First-principles data

Within r2SCAN, H_i near the Al₂O₃/GaN(0001) interface (5.1 Å into the amorphous Al2O3 from interface 1, the Ga face, (0001), of GaN against Al2O3, bonded to 1 O at charge +1, bonded to 1 Al at charge -1) (remark: one site in one model; one charge is only metastable; includes a wider rearrangement of the stack; the H stays a proton, with its electrons on the stack's own atoms; the same calculation in HSE06 missed its lab check) is found to have an ε(+1/0) − E_VBM, GaN of 4.37 eV. Within HSE06, near-interface V_O, SiO₂ on the polar faces of GaN (1.8 Å into the amorphous SiO2 from interface 2, the N face, (000-1), of GaN against SiO2, at a site bonded to 1 Ga + 1 Si) (remark: one site in one model; the defect moves or rebonds away from this site; not converged with the cell's size; this method missed its lab check) is found to have an ε(+2/0) − E_VBM, GaN of 2.03 eV, an energy from the +2/0 defect transition level up to the GaN CBM of 1.18 eV, an ε(+2/0) − E_VBM, a-SiO₂ of 3.07 eV and a (+2/0) charge transition level below the CBM of amorphous SiO₂ of 4.40 eV. a near-interface interstitial H atom in the pseudomorphic Al₀.₂₅Ga₀.₇₅N-on-GaN(0001) stack (0.1 Å into the Al0.25Ga0.75N from interface 2, the N face, (000-1), of GaN against Al0.25Ga0.75N, bonded to 1 Ga + 1 N at charge +1, bonded to 1 Al + 2 Ga at charge -1) was studied in TASK (remark: one site in one model; one charge is only metastable; its depth differs with its charge; the same calculation in HSE06 missed its lab check), where its ε(+1/0) − E_VBM, GaN equals 3.29 eV. Within r2SCAN, interstitial H near Si₃N₄ on polar GaN faces (5.4 Å into the GaN from interface 2, the N face, (000-1), of GaN against Si3N4, bonded to 1 Ga + 1 N at charge +1, bonded to 3 Ga at charge -1) (remark: one site in one model; the same calculation in HSE06 missed its lab check) is found to have an ε(+1/-1) − E_VBM, GaN of 2.16 eV.